Simulation summary

compound & system & theory & remark & activation energy of the reaction from the adsorbed state, from the local Arrhenius slope at 250 °C [eV] & log10 k_fwd (k_fwd in s⁻¹, adsorbed reactant) at 250 °C & log10 of the reaction probability per surface collision at 250 °C \\
\hline
aminated (001) surface of monoclinic HfO2 with bridging NH2 and OH densities of 3.8 and 3.8 nm⁻², respectively & reaction O-H* + HfCl4 → O-HfCl3* + HCl at a full inhibitor layer of aniline (bound by aniline + NH2* → C6H6N* + NH3; 3.8 per nm²), less one molecule per cell,, 1.06 nm² cell, gas at 10 Pa & transition-state theory on ωB97M-V//r2SCAN+rVV10 & not checked against measurements; from a constrained structure, not a true saddle; the products lie above the transition state; the slab has a lower form; with estimated vibrations & 1.22 & 1.9 & 0.0 \\